Ga4P3As in P3m1
functional: LDA
volume per atom: 20.3 Å³ per atom